## Ni5IrZn6 intermetallic (Cmmm, #65), Ir-193 Mossbauer data
r2SCAN meta-GGA results
Ir Mössbauer isomer shift with respect to iridium metal: -0.59 mm/s

## potassium titanium oxide K2Ti8O17 (C2/m, #12)
HSE06 hybrid DFT results
calculated energy gap: 4.5 eV

## barium niobium oxide BaNb8O14 (Pbam, #55)
r2SCAN meta-GGA results
modulus of rigidity: 113 GPa
Young modulus: 283 GPa
Poisson ratio: 0.25
density: 6.39 g cm⁻³
bulk modulus under hydrostatic loading: 189 GPa
universal anisotropy: 0.23

## SrLaMn2O6 (I-42m)
r2SCAN+U results
average volume of strontium atoms by Bader partitioning: 14.9 Å³
average volume of lanthanum atoms by Bader partitioning: 17.3 Å³
average volume of manganese atoms by Bader partitioning: 6.9 Å³
average volume of oxygen atoms by Bader partitioning: 11.5 Å³

## aluminum chromium sulfide AlCrS3 (Pnma, #62)
r2SCAN meta-GGA results
VB1–VB2 splitting in the spin channel of the VBM: 0.08 eV

## Li2MnScS4 (P2/m)
r2SCAN with spin–orbit coupling results
spin-only saturation magnetization μ₀M_s: 0.34 T

## calcium rhodium gallium germanide CaRh3GaGe (P-6m2, #187)
r2SCAN meta-GGA results
per-atom electron population of the occupied Ge(4s) states: 1.4
mean energy of the filled germanium 4s states measured from the Fermi level: -9.42 eV
per-atom electron population of the occupied Ge(4p) states: 2.7
mean energy of the filled germanium 4p states measured from the Fermi level: -3.89 eV

## CoAl3 intermetallic (P42/mnm, #136)
r2SCAN meta-GGA results
interband part of Im ε(ω) at a photon energy of 0.5 eV: 34
interband part of Im ε(ω) at a photon energy of 0.75 eV: 43
interband part of Im ε(ω) at a photon energy of 1 eV: 31
interband part of Im ε(ω) at a photon energy of 1.25 eV: 25
interband part of Im ε(ω) at a photon energy of 1.5 eV: 20
interband part of Im ε(ω) at a photon energy of 2 eV: 17